DFT results

Li3LaCSe(11-20) slab [#156], t_film = 6.1 Å
functional: PBEsol
remark: doubtful: it includes the strain energy of another functional's geometry
γ_surf: 0.82 J m⁻²

ordered In0.8Al0.2P [#160]
functional: PBEsol
effective mass of electrons: 0.08 mₑ